DFT results

## gas-phase reaction vtms → CH3CHCH2 + Si(CH3)2, vtms: vinyltrimethylsilane, SiC5H12
RPBE//PBE0-D3(BJ) results
remark: not checked against measurements
reaction enthalpy at 298 K: 222.6 kJ mol⁻¹

## GaAs (F-43m) with Te on 3.12% of the As sites (6.9×10²⁰ cm⁻³), periodic array of neutral dopants, at the undoped r2SCAN lattice, no spin-orbit coupling
LAK on r2SCAN geometries results
remark: not checked against measurements
E_F − E_C (rigid-band approximation, undoped host at the same electron concentration): 0.593 eV
D(E_F) for rigid bands of the pure host at matched electron density: 4.2e+21 per eV per cm³

## the reaction CH3CH* → CH3* + CH* on Ni-terminated δ-Ni2Si(100) (axes b < a < c)
optB88-vdW//rev-vdW-DF2 results
remark: the same calculation in rev-vdW-DF2 missed its lab check
transition-state energy relative to the adsorbed reactant: 1.30 eV

## gaseous TeO2Cl, name: chlorodioxotellurium
binary-encounter-Bethe (BEB) theory on Hartree-Fock orbitals with an ωB97M-V threshold results
remark: not checked against measurements
⟨σ_ion v⟩ for Maxwellian electrons at kT_e = 2 eV: 1.2e-16 m³/s
⟨σ_ion v⟩ for Maxwellian electrons at kT_e = 3 eV: 1.2e-15 m³/s
⟨σ_ion v⟩ for Maxwellian electrons at kT_e = 5 eV: 9.3e-15 m³/s
⟨σ_ion v⟩ for Maxwellian electrons at kT_e = 10 eV: 5.5e-14 m³/s

## clean Pt(111), reaction Ru(tmm)(CO)3 → Ru(tmm)(CO)2* + CO* (Ru(tmm)(CO)3 = tricarbonyl(trimethylenemethane)ruthenium) at a full inhibitor layer of (dimethylamino)trimethylsilane (bound by SiMe3(NMe2) → SiC5H14N* + ½ H2; 1.8 per nm²), less one molecule per cell,, at a gas pressure of 10 Pa, in a 1.67 nm² simulation cell
transition-state theory on optB88-vdW//r2SCAN+rVV10 results
remark: not checked against measurements; with estimated vibrations
Arrhenius activation energy for reaction from the adsorbed state (250 °C): 0.34 eV
log10 of the rate constant from the adsorbed state in s⁻¹ at 250 °C: 9.8
log10 of the back-reaction rate constant in s⁻¹ at 250 °C: 9.0
log10(forward TOF / s⁻¹) at 250 °C, without the back reaction: 4.2

## parallel bilayer of HfSe2 sliding from AbC AbC to AbC BcA stacking, stacking listed bottom to top, anions in uppercase
r2SCAN+rVV10 results
remark: not checked against measurements
interlayer binding energy (in AbC AbC stacking): 17.62 meV/Å²
sliding barrier (out of AbC AbC stacking): 28.23 meV per unit cell
sliding barrier per area (out of AbC AbC stacking): 2.320 meV/Å²
sliding barrier (out of AbC BcA stacking): 4.47 meV per unit cell
peak interlayer shear stress (out of AbC AbC stacking): 442 MPa

## α-cristobalite SiO₂(101) slab with a single-silanol surface coverage of 4.9 per nm², ordered monolayer of the silanetriol C7H10O3Si (O-H* + R-Si(OH)3 → O-Si(OH)2R* + H2O, R = benzyl), 2.45 molecules per square nanometre, with 1 in the computational cell
r2SCAN+rVV10 on rev-vdW-DF2 geometries results
remark: not checked against measurements; the silanes aren't cross-linked
monolayer formation energy per molecule from the uncoated substrate and the vapor (negative values favorable): -1.13 eV

## AlNi [#221], free-standing 2.23 nm thick (110) film, 11-layer slab
PBEsol on rescaled r2SCAN geometries results
remark: this method missed its lab check on elements' work functions
electron work function: 4.83 eV

## amorphous TiO2 with 4.1 OH per nm², reaction [C2H3O2]* + TiCl4 → Cl* + [C2H3O2]TiCl3* at a full inhibitor layer of acetic acid (bound by AcOH + OH* → C2H3O2* + H2O; 4.1 per nm²), less one molecule per cell,, 1.46 nm² cell, gas at 10 Pa
transition-state theory on ωB97M-V//r2SCAN+rVV10 results
remark: not checked against measurements; one patch of a glass that a learned potential made; the product can fall back, so it assumes a further step that takes 1 s; with estimated vibrations
log10 of the net rate per site in s⁻¹ at 150 °C, for this reaction in the absence of competing ones: -5.3
log10 of the net rate per site in s⁻¹ at 250 °C, for this reaction in the absence of competing ones: -6.6
log10 of the net rate per site in s⁻¹ at 350 °C, for this reaction in the absence of competing ones: -7.7

## polar orthorhombic (Pca21) ZrO₂, (001) film, ε_xx = ε_yy = 0%
r²SCAN results
remark: not checked against measurements
cell length a: 5.286 Å
b lattice parameter: 5.072 Å
c-axis lattice constant: 5.097 Å

## InGaZnO₄ in the amorphous state, O atom (neighbours Ga at 1.90 Å (which has 5 O), Zn at 1.98 Å (5 O), In at 2.10 Å (4 O); H at 2.25 Å; 2.25 Å from the defect) at an O vacancy holding two H (charge +1; as two H on metals; the missing O was bonded to 2 In, 1 Ga and 1 Zn; nearest metals In at 2.1 Å, Zn at 2.2 Å, Ga at 2.3 Å, In at 2.7 Å and Zn at 3.1 Å)
LAK on r2SCAN geometries results
remark: a learned potential made the glass; the structure isn't a minimum in HSE06; this form is never the stable one in HSE06
isotropic component of the ¹⁷O hyperfine tensor: -46.6 MHz
¹⁷O HFC tensor principal value of least magnitude: -28.1 MHz
intermediate-magnitude principal component of the oxygen-17 hyperfine interaction: -28.9 MHz
principal value of A(¹⁷O) with the largest magnitude: -82.9 MHz

## H₂O* + Cl* → HCl* + OH* on Si-terminated RhSi(011) (MnP-type, b < a < c)
harmonic transition-state theory on rev-vdW-DF2 results
remark: this method missed its lab check on barriers
log10 k_b (s⁻¹ per site, unit coverages) at 300 °C: 11.6